Calculated properties

r2SCAN meta-GGA gives a Ge_Si center in quartz (silica) (space group P3_221, #154) (remark: this charge state isn't settled) a shortest Ge–O bond length, q = +1 of 1.71 Å and an off-center distance of the Ge dopant, charge state +1 of 0.20 Å.
r2SCAN meta-GGA gives a Ge_Ba center in rhombohedral barium titanate (space group R3m, #160) a shortest Ge–O bond length, q = +2 of 1.82 Å, an off-center distance of the Ge dopant, charge state +2 of 1.14 Å, a shortest Ge–O bond length, q = 0 of 2.01 Å and an off-center distance of the Ge dopant, charge state 0 of 0.81 Å.
DD-RSH-CAM predicts that a Ge atom occupying a Ce lattice site in ceria (cerium dioxide) (remark: this charge state isn't settled) has a shortest Ge–O bond length, q = +4 of 1.83 Å, an off-center distance of the Ge dopant, charge state +4 of 0.77 Å, a shortest Ge–O bond length, q = +3 of 1.77 Å, an off-center distance of the Ge dopant, charge state +3 of 0.82 Å, a shortest Ge–O bond length, q = +2 of 1.78 Å and an off-center distance of the Ge dopant, charge state +2 of 0.65 Å.
r2SCAN meta-GGA predicts that a Ge_W center in WO3 (tungsten trioxide) (space group P2_1/c, #14) has a shortest Ge–O bond length, q = +3 of 1.74 Å, an off-center distance of the Ge dopant, charge state +3 of 0.86 Å, a shortest Ge–O bond length, q = +2 of 1.75 Å, an off-center distance of the Ge dopant, charge state +2 of 0.75 Å, a shortest Ge–O bond length, q = -2 of 1.82 Å and an off-center distance of the Ge dopant, charge state -2 of 0.06 Å.
r2SCAN meta-GGA gives a Ge_Ti center in anatase titanium dioxide a shortest Ge–O bond length, q = +2 of 1.80 Å, an off-center distance of the Ge dopant, charge state +2 of 0.23 Å, a shortest Ge–O bond length, q = +1 of 1.86 Å, an off-center distance of the Ge dopant, charge state +1 of 0.07 Å, a shortest Ge–O bond length, q = 0 of 1.89 Å and an off-center distance of the Ge dopant, charge state 0 of 0.00 Å.
DD-RSH-CAM predicts that a Ge_Nb center in trigonal lithium niobate (remark: this charge state isn't settled) has a shortest Ge–O bond length, q = +3 of 1.72 Å, an off-center distance of the Ge dopant, charge state +3 of 0.76 Å, a shortest Ge–O bond length, q = +2 of 1.74 Å, an off-center distance of the Ge dopant, charge state +2 of 0.70 Å, a shortest Ge–O bond length, q = -1 of 1.83 Å and an off-center distance of the Ge dopant, charge state -1 of 0.03 Å.
DD-RSH-CAM gives a Ge_Zn center in wurtzite zinc oxide (space group P6_3mc, #186) a shortest Ge–O bond length, q = +2 of 1.76 Å and an off-center distance of the Ge dopant, charge state +2 of 0.01 Å.
HSE06 hybrid DFT predicts that a Ge_Cu center in Cu2O (cuprous oxide) (space group Pn-3m, #224) has a shortest Ge–O bond length, q = +1 of 1.95 Å, an off-center distance of the Ge dopant, charge state +1 of 0.66 Å, a shortest Ge–O bond length, q = -1 of 1.73 Å and an off-center distance of the Ge dopant, charge state -1 of 0.49 Å.
r2SCAN meta-GGA gives Ge on Al's site in alpha-Al2O3 (space group R-3c) a shortest Ge–O bond length, q = +1 of 1.85 Å, an off-center distance of the Ge dopant, charge state +1 of 0.01 Å, a shortest Ge–O bond length, q = -2 of 2.04 Å, an off-center distance of the Ge dopant, charge state -2 of 0.73 Å, a shortest Ge–O bond length, q = -3 of 2.05 Å and an off-center distance of the Ge dopant, charge state -3 of 0.76 Å.
HSE06 hybrid DFT gives a Ge_Ga center in β-gallium oxide (4i Wyckoff site, 4 O neighbours, mean distance 1.85 Å) a shortest Ge–O bond length, q = +1 of 1.75 Å and an off-center distance of the Ge dopant, charge state +1 of 0.01 Å.